{"compound": "Ba2GaBi5", "space_group": "I4mm", "method": "r2SCAN+rVV10", "volume-normalized absorption cross section of a small nanosphere in water (400–700 nm) [μm²/μm³]": 13, "volume-normalized absorption cross section of a small nanosphere in water (700–1350 nm) [μm²/μm³]": 4.6}
{"compound": "barium iridium silicide Ba2IrSi", "space_group": "R3m, #160", "method": "r2SCAN+rVV10", "volume-normalized absorption cross section of a small nanosphere in water (400–700 nm) [μm²/μm³]": 27, "volume-normalized absorption cross section of a small nanosphere in water (700–1350 nm) [μm²/μm³]": 8.8}
{"compound": "tantalum nickel phosphide Ta2NiP", "space_group": "Amm2, #38", "method": "DFT (r2SCAN)", "volume-normalized absorption cross section of a small nanosphere in water (400–700 nm) [μm²/μm³]": 12, "volume-normalized absorption cross section of a small nanosphere in water (700–1350 nm) [μm²/μm³]": 4.2}
{"compound": "TaRh2", "space_group": "I41/amd", "method": "DFT (r2SCAN)", "volume-normalized absorption cross section of a small nanosphere in water (400–700 nm) [μm²/μm³]": 7.7, "volume-normalized absorption cross section of a small nanosphere in water (700–1350 nm) [μm²/μm³]": 2.7}
{"compound": "Zr6PtAl2 intermetallic", "space_group": "P-62m, #189", "method": "DFT (r2SCAN)", "volume-normalized absorption cross section of a small nanosphere in water (400–700 nm) [μm²/μm³]": 14, "volume-normalized absorption cross section of a small nanosphere in water (700–1350 nm) [μm²/μm³]": 5.4}
{"compound": "YSc2Au6", "space_group": "C2/m", "method": "DFT (r2SCAN)", "volume-normalized absorption cross section of a small nanosphere in water (400–700 nm) [μm²/μm³]": 16, "volume-normalized absorption cross section of a small nanosphere in water (700–1350 nm) [μm²/μm³]": 6.7}
{"compound": "CaAgZn intermetallic", "space_group": "Pnma, #62", "method": "DFT (r2SCAN)", "volume-normalized absorption cross section of a small nanosphere in water (400–700 nm) [μm²/μm³]": 25, "volume-normalized absorption cross section of a small nanosphere in water (700–1350 nm) [μm²/μm³]": 5.0}
{"compound": "Y8GaGe3Se4", "space_group": "R-3m, #166", "method": "r2SCAN+rVV10", "volume-normalized absorption cross section of a small nanosphere in water (400–700 nm) [μm²/μm³]": 17, "volume-normalized absorption cross section of a small nanosphere in water (700–1350 nm) [μm²/μm³]": 8.9}
{"compound": "Sr3Ni3Si7", "space_group": "Amm2", "method": "DFT (r2SCAN)", "volume-normalized absorption cross section of a small nanosphere in water (400–700 nm) [μm²/μm³]": 18, "volume-normalized absorption cross section of a small nanosphere in water (700–1350 nm) [μm²/μm³]": 7.1}
{"compound": "BaPd3Au9", "space_group": "C2/m", "method": "DFT (r2SCAN)", "volume-normalized absorption cross section of a small nanosphere in water (400–700 nm) [μm²/μm³]": 20, "volume-normalized absorption cross section of a small nanosphere in water (700–1350 nm) [μm²/μm³]": 5.8}
{"compound": "barium magnesium silicide BaMgSi", "space_group": "P4/nmm, #129", "method": "DFT (r2SCAN)", "volume-normalized absorption cross section of a small nanosphere in water (400–700 nm) [μm²/μm³]": 11, "volume-normalized absorption cross section of a small nanosphere in water (700–1350 nm) [μm²/μm³]": 1.7}
{"compound": "Fe2Sc3B2N3", "space_group": "I4/mmm, #139", "method": "DFT (r2SCAN)", "volume-normalized absorption cross section of a small nanosphere in water (400–700 nm) [μm²/μm³]": 13, "volume-normalized absorption cross section of a small nanosphere in water (700–1350 nm) [μm²/μm³]": 8.2}
{"compound": "vanadium rhodium germanide VRh6Ge", "space_group": "P4/mmm, #123", "method": "DFT (r2SCAN)", "volume-normalized absorption cross section of a small nanosphere in water (400–700 nm) [μm²/μm³]": 7.0, "volume-normalized absorption cross section of a small nanosphere in water (700–1350 nm) [μm²/μm³]": 1.9}
{"compound": "LaAg2Zn intermetallic", "space_group": "Cmcm, #63", "method": "DFT (r2SCAN)", "volume-normalized absorption cross section of a small nanosphere in water (400–700 nm) [μm²/μm³]": 33, "volume-normalized absorption cross section of a small nanosphere in water (700–1350 nm) [μm²/μm³]": 4.2}
{"compound": "ScPdCu", "space_group": "Cmcm", "method": "DFT (r2SCAN)", "volume-normalized absorption cross section of a small nanosphere in water (400–700 nm) [μm²/μm³]": 19, "volume-normalized absorption cross section of a small nanosphere in water (700–1350 nm) [μm²/μm³]": 6.8}
{"compound": "Sr2Pd3In intermetallic", "space_group": "P6_3/mmc, #194", "method": "DFT (r2SCAN)", "volume-normalized absorption cross section of a small nanosphere in water (400–700 nm) [μm²/μm³]": 22, "volume-normalized absorption cross section of a small nanosphere in water (700–1350 nm) [μm²/μm³]": 6.2}
{"compound": "Sr2CaZn3Sn4 intermetallic", "space_group": "P-4m2, #115", "method": "DFT (r2SCAN)", "volume-normalized absorption cross section of a small nanosphere in water (400–700 nm) [μm²/μm³]": 14, "volume-normalized absorption cross section of a small nanosphere in water (700–1350 nm) [μm²/μm³]": 5.8}
{"compound": "erbium zinc germanide Er6Zn23Ge", "space_group": "Fm-3m, #225", "method": "DFT (r2SCAN)", "volume-normalized absorption cross section of a small nanosphere in water (400–700 nm) [μm²/μm³]": 13, "volume-normalized absorption cross section of a small nanosphere in water (700–1350 nm) [μm²/μm³]": 4.6}
{"compound": "Ti3IrN", "space_group": "Pm-3m", "method": "DFT (r2SCAN)", "volume-normalized absorption cross section of a small nanosphere in water (400–700 nm) [μm²/μm³]": 11, "volume-normalized absorption cross section of a small nanosphere in water (700–1350 nm) [μm²/μm³]": 5.4}
{"compound": "calcium osmium phosphide CaOs2P2", "space_group": "I4/mmm, #139", "method": "DFT (r2SCAN)", "volume-normalized absorption cross section of a small nanosphere in water (400–700 nm) [μm²/μm³]": 13, "volume-normalized absorption cross section of a small nanosphere in water (700–1350 nm) [μm²/μm³]": 8.2}
{"compound": "manganese gallium germanide Mn2GaGe", "space_group": "I4mm, #107", "method": "DFT (r2SCAN)", "volume-normalized absorption cross section of a small nanosphere in water (400–700 nm) [μm²/μm³]": 12, "volume-normalized absorption cross section of a small nanosphere in water (700–1350 nm) [μm²/μm³]": 4.3}
{"compound": "Sc2Mn3RhSi4", "space_group": "P-4m2", "method": "DFT (r2SCAN)", "volume-normalized absorption cross section of a small nanosphere in water (400–700 nm) [μm²/μm³]": 15, "volume-normalized absorption cross section of a small nanosphere in water (700–1350 nm) [μm²/μm³]": 4.8}
{"compound": "La4MgAg", "space_group": "P4/mmm", "method": "DFT (r2SCAN)", "volume-normalized absorption cross section of a small nanosphere in water (400–700 nm) [μm²/μm³]": 20, "volume-normalized absorption cross section of a small nanosphere in water (700–1350 nm) [μm²/μm³]": 4.7}
{"compound": "yttrium scandium zirconium oxide Y2ScZrO", "space_group": "P4/mmm, #123", "method": "DFT (r2SCAN)", "volume-normalized absorption cross section of a small nanosphere in water (400–700 nm) [μm²/μm³]": 20, "volume-normalized absorption cross section of a small nanosphere in water (700–1350 nm) [μm²/μm³]": 6.2}
{"compound": "yttrium niobium silicide Y2Nb3Si4", "space_group": "P2_1/c, #14", "method": "DFT (r2SCAN)", "volume-normalized absorption cross section of a small nanosphere in water (400–700 nm) [μm²/μm³]": 13, "volume-normalized absorption cross section of a small nanosphere in water (700–1350 nm) [μm²/μm³]": 5.2}
{"compound": "SrRhPb", "space_group": "C2/m", "method": "DFT (r2SCAN)", "volume-normalized absorption cross section of a small nanosphere in water (400–700 nm) [μm²/μm³]": 23, "volume-normalized absorption cross section of a small nanosphere in water (700–1350 nm) [μm²/μm³]": 5.4}
{"compound": "lanthanum scandium rhodium germanide La2ScRh3Ge4", "space_group": "P-4m2, #115", "method": "DFT (r2SCAN)", "volume-normalized absorption cross section of a small nanosphere in water (400–700 nm) [μm²/μm³]": 20, "volume-normalized absorption cross section of a small nanosphere in water (700–1350 nm) [μm²/μm³]": 6.8}
{"compound": "Hf6CoSi2", "space_group": "P-62m", "method": "DFT (r2SCAN)", "volume-normalized absorption cross section of a small nanosphere in water (400–700 nm) [μm²/μm³]": 14, "volume-normalized absorption cross section of a small nanosphere in water (700–1350 nm) [μm²/μm³]": 4.9}
{"compound": "Zr5RuRh4 intermetallic", "space_group": "P4/mmm, #123", "method": "DFT (r2SCAN)", "volume-normalized absorption cross section of a small nanosphere in water (400–700 nm) [μm²/μm³]": 16, "volume-normalized absorption cross section of a small nanosphere in water (700–1350 nm) [μm²/μm³]": 6.7}
{"compound": "Y4SiSe3", "space_group": "Cmmm, #65", "method": "DFT (r2SCAN)", "volume-normalized absorption cross section of a small nanosphere in water (400–700 nm) [μm²/μm³]": 18, "volume-normalized absorption cross section of a small nanosphere in water (700–1350 nm) [μm²/μm³]": 19}
{"compound": "Nb2CrSi2", "space_group": "P4/mbm", "method": "DFT (r2SCAN)", "volume-normalized absorption cross section of a small nanosphere in water (400–700 nm) [μm²/μm³]": 12, "volume-normalized absorption cross section of a small nanosphere in water (700–1350 nm) [μm²/μm³]": 3.7}
{"compound": "PdAgZn6 intermetallic", "space_group": "P-6m2, #187", "method": "DFT (r2SCAN)", "volume-normalized absorption cross section of a small nanosphere in water (400–700 nm) [μm²/μm³]": 18, "volume-normalized absorption cross section of a small nanosphere in water (700–1350 nm) [μm²/μm³]": 1.5}